* a-Si₃N₄ surface bearing 4.3 NH₂ groups and 4.3 NH groups per nm², reaction N-H* + HfCpCl3 → N-Hf(C5H5)Cl2* + HCl (HfCpCl3 = trichloro(cyclopentadienyl)hafnium), supercell area 1.16 nm², p_gas = 10 Pa: transition-state theory on ωB97M-V//r2SCAN+rVV10 (remark: r2SCAN+rVV10 missed its lab check on sticking probabilities; its edge-sharing tetrahedra may be unusually reactive; one patch of a glass that a learned potential made; the slab has a lower form) activation energy of the reaction from the adsorbed state, from the local Arrhenius slope at 250 °C 0.81 eV, log10(k/s⁻¹) from the adsorbed state at 250 °C 4.3, log10 of the reaction probability per impingement at T = 250 °C -0.9
* bare TiN(100), reaction TiCl4 → TiCl3* + Cl* at a full inhibitor layer of acetic acid (bound by AcOH → C2H3O2* + ½ H2; 5.6 per nm²), less one molecule per cell,, 1.78 nm² cell, gas at 10 Pa: transition-state theory on rev-vdW-DF2//r2SCAN+rVV10 (remark: not checked against measurements; from a constrained structure, not a true saddle; with estimated vibrations) activation energy of the reaction from the adsorbed state, from the local Arrhenius slope at 250 °C 0.57 eV, log10(k/s⁻¹) from the adsorbed state at 250 °C 7.6, log10 k_r (reverse reaction, k_r in s⁻¹) at 250 °C 11.1, log10 of the forward rate per site in s⁻¹ at 250 °C, ignoring the reverse reaction 4.2
* methylated amorphous SiO₂ as a model for SiOCH, with 2.8 Si–CH₃ nm⁻² and 1.4 OH nm⁻², reaction O-H* + Ru(chd)(CO)3 → O-Ru(CO)3(chd·H)* (Ru(chd)(CO)3 = tricarbonyl(1,3-cyclohexadiene)ruthenium), supercell area 1.45 nm², p_gas = 10 Pa: transition-state theory on HSE06-D3(BJ)//r2SCAN+rVV10 (remark: r2SCAN+rVV10 missed its lab check on sticking probabilities; one patch of a glass that a learned potential made; the slab may have a lower form) activation energy of the reaction from the adsorbed state, from the local Arrhenius slope at 250 °C 1.28 eV, log10(k/s⁻¹) from the adsorbed state at 250 °C -0.6, log10 k_r (reverse reaction, k_r in s⁻¹) at 250 °C 4.3, log10 of the forward rate per site in s⁻¹ at 250 °C, ignoring the reverse reaction -8.7
* amorphous Al2O3 with 7.2 OH per nm², reaction O-H* + Ru(EtCp)2 → O-Ru(EtCp)* + EtCpH (Ru(EtCp)2 = bis(ethylcyclopentadienyl)ruthenium) at a full inhibitor layer of (dimethylamino)trimethylsilane (bound by SiMe3(NMe2) + H* → SiC3H9* + C2H7N; 2.7 per nm²), 1.11 nm² cell, gas at 10 Pa: transition-state theory on HSE06-D3(BJ)//r2SCAN+rVV10 (remark: not checked against measurements; a higher saddle may lie on the way; from a constrained structure, not a true saddle; one patch of a glass that a learned potential made; the slab has a lower form; with estimated vibrations) activation energy of the reaction from the adsorbed state, from the local Arrhenius slope at 250 °C 3.84 eV, log10(k/s⁻¹) from the adsorbed state at 250 °C -25.1, log10 of the reaction probability per impingement at T = 250 °C -36.3
* clean copper (111) surface, reaction HfCp2Cl2 → Hf(C5H5)Cl2* + C5H5* (HfCp2Cl2 = dichlorobis(cyclopentadienyl)hafnium), supercell area 0.88 nm², p_gas = 10 Pa: transition-state theory on optB88-vdW//r2SCAN+rVV10 (remark: r2SCAN+rVV10 missed its lab check on sticking probabilities; a higher saddle may lie on the way; crowded by its periodic images; the saddle covers only part of the step) activation energy of the reaction from the adsorbed state, from the local Arrhenius slope at 250 °C 1.15 eV, log10(k/s⁻¹) from the adsorbed state at 250 °C 1.4, log10 k_r (reverse reaction, k_r in s⁻¹) at 250 °C 2.9, log10 of the forward rate per site in s⁻¹ at 250 °C, ignoring the reverse reaction -3.7
* clean platinum (111) surface, reaction Hf(NMe2)4 → C8H23HfN4* + H* (by C-H scission; Hf(NMe2)4 = tetrakis(dimethylamido)hafnium) at a full inhibitor layer of acetylacetone (enol) (bound by Hacac → C5H7O2* + ½ H2; 2.4 per nm²), less one molecule per cell,, supercell area 1.67 nm², p_gas = 10 Pa: transition-state theory on r2SCAN+rVV10 (remark: not checked against measurements; with estimated vibrations) activation energy of the reaction from the adsorbed state, from the local Arrhenius slope at 250 °C 0.29 eV, lg(A/s⁻¹) for the forward reaction of the adsorbed reactant, T = 250 °C 9.2, log10(k/s⁻¹) from the adsorbed state at 250 °C 6.4, log10 k_r (reverse reaction, k_r in s⁻¹) at 250 °C 5.4, log10 of the reaction probability per impingement at T = 250 °C -0.9
* clean ruthenium (0001) surface, reaction HfCl4 → HfCl3* + Cl* at a full inhibitor layer of diethyl sulfide (bound by Et2S → C2H5S* + C2H5*; 2.5 per nm²), less one molecule per cell,, supercell area 1.57 nm², p_gas = 10 Pa: transition-state theory on optB88-vdW//r2SCAN+rVV10 (remark: not checked against measurements; an unconfirmed saddle; with estimated vibrations) activation energy of the reaction from the adsorbed state, from the local Arrhenius slope at 250 °C 0.35 eV, log10(k/s⁻¹) from the adsorbed state at 250 °C 9.8, log10 k_r (reverse reaction, k_r in s⁻¹) at 250 °C 9.5, log10 of the forward rate per site in s⁻¹ at 250 °C, ignoring the reverse reaction 4.1
* 4H-SiC(0001) surface with each outermost Si atom capped by a single H, reaction Si-H* + MoO2Cl2 → Si-(MoO2Cl2·H)*, supercell area 0.98 nm², p_gas = 10 Pa: transition-state theory on HSE06-D3(BJ)//r2SCAN+rVV10 (remark: r2SCAN+rVV10 missed its lab check on sticking probabilities; on the hexagonally stacked one of this polytype's two terraces) activation energy of the reaction from the adsorbed state, from the local Arrhenius slope at 250 °C 1.01 eV, log10(k/s⁻¹) from the adsorbed state at 250 °C 1.8, log10 k_r (reverse reaction, k_r in s⁻¹) at 250 °C -2.5, log10 of the forward rate per site in s⁻¹ at 250 °C, ignoring the reverse reaction -6.5
* bare Mo(110), reaction Mo(cht)(CO)3 → Mo(cht)(CO)2* + CO* (Mo(cht)(CO)3 = tricarbonyl(cycloheptatriene)molybdenum) at a full inhibitor layer of butanethiol (bound by BuSH → C4H9S* + ½ H2; 5.9 per nm²), less one molecule per cell,, 1.54 nm² cell, gas at 10 Pa: transition-state theory on optB88-vdW//r2SCAN+rVV10 (remark: not checked against measurements; a higher saddle may lie on the way; from a constrained structure, not a true saddle; other bonds change too; the inhibitors move aside, over an unknown barrier; the top may be a constrained point on the way into the layer; with estimated vibrations) activation energy of the reaction from the adsorbed state, from the local Arrhenius slope at 250 °C 2.60 eV, log10(k/s⁻¹) from the adsorbed state at 250 °C -14.8, log10 of the reaction probability per impingement at T = 250 °C -25.1
* Si(100)-(2×1), with one H on each dimer atom, reaction Mo(C6H6)2 → Mo(C6H6)* + C6H6, 1.18 nm² cell, gas at 10 Pa: transition-state theory on rev-vdW-DF2//r2SCAN+rVV10 (remark: this method missed its lab check on sticking probabilities; a lower path may exist; other bonds change too; the saddle covers only part of the step) activation energy of the reaction from the adsorbed state, from the local Arrhenius slope at 250 °C 1.54 eV, log10(k/s⁻¹) from the adsorbed state at 250 °C -1.6, log10 k_r (reverse reaction, k_r in s⁻¹) at 250 °C 3.2
* amorphous HfO2 with 6.7 OH per nm², reaction O-H* + Hf(MeCp)2Me2 → O-Hf(MeCp)2Me* + CH4 (Hf(MeCp)2Me2 = dimethylbis(methylcyclopentadienyl)hafnium) at a full inhibitor layer of (dimethylamino)trimethylsilane (bound by SiMe3(NMe2) + H* → SiC3H9* + C2H7N; 2.5 per nm²), 1.19 nm² cell, gas at 10 Pa: transition-state theory on rev-vdW-DF2//r2SCAN+rVV10 (remark: not checked against measurements; a surface atom is drawn up, over an unknown barrier; an unconfirmed saddle; one patch of a glass that a learned potential made; with estimated vibrations) activation energy of the reaction from the adsorbed state, from the local Arrhenius slope at 250 °C 2.27 eV, log10(k/s⁻¹) from the adsorbed state at 250 °C -10.6, log10 k_r (reverse reaction, k_r in s⁻¹) at 250 °C -15.3, log10 of the reaction probability per impingement at T = 250 °C -23.7
* clean tungsten (110) surface, reaction MoCl5 → MoCl4* + Cl* at a full inhibitor layer of benzaldehyde (bound by benzaldehyde → C7H5O* + ½ H2; 2.0 per nm²), less one molecule per cell,, supercell area 1.48 nm², p_gas = 10 Pa: transition-state theory on rev-vdW-DF2//r2SCAN+rVV10 (remark: not checked against measurements; its electronic state is in doubt; with estimated vibrations) activation energy of the reaction from the adsorbed state, from the local Arrhenius slope at 400 °C 0.41 eV, log10(k/s⁻¹) from the adsorbed state at 400 °C 10.1, log10 k_r (reverse reaction, k_r in s⁻¹) at 400 °C 9.9, log10 of the forward rate per site in s⁻¹ at 400 °C, ignoring the reverse reaction 4.1
* amorphous TiO2 with 4.1 OH per nm², reaction [C4H9S]* + Ru(tmm)(CO)3 → [C4H9S]Ru(tmm)(CO)2* + CO (Ru(tmm)(CO)3 = tricarbonyl(trimethylenemethane)ruthenium) at a full inhibitor layer of butanethiol (bound by BuSH + OH* → C4H9S* + H2O; 2.7 per nm²), less one molecule per cell,, 1.46 nm² cell, gas at 10 Pa: transition-state theory on ωB97M-V//r2SCAN+rVV10 (remark: not checked against measurements; from a constrained structure, not a true saddle; one patch of a glass that a learned potential made; with estimated vibrations) activation energy of the reaction from the adsorbed state, from the local Arrhenius slope at 250 °C 1.00 eV, log10(k/s⁻¹) from the adsorbed state at 250 °C 3.5, log10 k_r (reverse reaction, k_r in s⁻¹) at 250 °C 7.0, log10 of the reaction probability per impingement at T = 250 °C -8.6
* hydroxylated (1̄11) surface of monoclinic ZrO₂, with 4.5 bridging OH groups per nm², reaction O-H* + MoOF4 → O-MoOF3* + HF, supercell area 1.33 nm², p_gas = 10 Pa: transition-state theory on r2SCAN+rVV10 (remark: this method missed its lab check on sticking probabilities; a lower path may exist; includes a rearrangement of the surface) activation energy of the reaction from the adsorbed state, from the local Arrhenius slope at 250 °C 0.76 eV, lg(A/s⁻¹) for the forward reaction of the adsorbed reactant, T = 250 °C 12.9, log10(k/s⁻¹) from the adsorbed state at 250 °C 5.6
* amorphous Ta₂O₅ surface with an OH density of 4.7 nm⁻², reaction O-H* + Ru(C6H6)(chd) → O-Ru(C6H6)(chd·H)* (Ru(C6H6)(chd) = (benzene)(1,3-cyclohexadiene)ruthenium), supercell area 1.27 nm², p_gas = 10 Pa: transition-state theory on optB88-vdW//r2SCAN+rVV10 (remark: r2SCAN+rVV10 missed its lab check on sticking probabilities; a lower path may exist; one patch of a glass that a learned potential made; the slab has a lower form) activation energy of the reaction from the adsorbed state, from the local Arrhenius slope at 250 °C 0.47 eV, log10(k/s⁻¹) from the adsorbed state at 250 °C 8.0, log10 of the forward rate per site in s⁻¹ at 250 °C, ignoring the reverse reaction 4.2
* amorphous MoO3 with 4.1 OH per nm² (a model of molybdenum's native oxide), reaction O-H* + Hf(NMe2)4 → O-Hf(NMe2)3* + HNMe2 (Hf(NMe2)4 = tetrakis(dimethylamido)hafnium) at a full inhibitor layer of ethanol (bound by EtOH + OH* → C2H5O* + H2O; 3.4 per nm²), less one molecule per cell,, 1.46 nm² cell, gas at 10 Pa: transition-state theory on optB88-vdW//r2SCAN+rVV10 (remark: not checked against measurements; a structure isn't fully relaxed; from a constrained structure, not a true saddle; may be too low, as electrons probably enter the slab's coarsely sampled conduction band; one patch of a glass that a learned potential made; the true top may be higher; with estimated vibrations) activation energy of the reaction from the adsorbed state, from the local Arrhenius slope at 250 °C 0.15 eV, log10(k/s⁻¹) from the adsorbed state at 250 °C 11.7, log10 k_r (reverse reaction, k_r in s⁻¹) at 250 °C 4.8, log10 of the reaction probability per impingement at T = 250 °C 0.0